Calculated properties

Calculations on an O atom (bonded to 1 In, 1 Ga and 2 Zn; 3.47 Å from the defect) at interstitial H (charge -1; as a hydroxyl; nearest metals Ga at 2.5 Å, Ga at 2.6 Å, Zn at 2.6 Å, In at 2.8 Å and Ga at 2.8 Å) in amorphous In-Ga-Zn oxide (In:Ga:Zn = 1:2:1) with LAK on r2SCAN geometries (remark: such values missed their lab check; a learned potential made the glass; it may ionize in a larger cell; metals trap two of the electrons, and in HSE06 such forms are almost never as stable as charge +1) yield an oxygen-17 quadrupolar coupling C_Q of 2.01 MHz.
Calculations on an ordered monolayer of the thiol C11H24OS (R-SH → RS* + ½ H2, R = 11-hydroxyundecyl) on adsorbate-free Co(0001) surface (5.44 molecules per nm², 2 per cell) with BEEF-vdW on rev-vdW-DF2 geometries (remark: this kind of calculation missed its lab check; such changes were mostly too negative) yield a work function shift relative to the uncoated surface of -1.74 eV.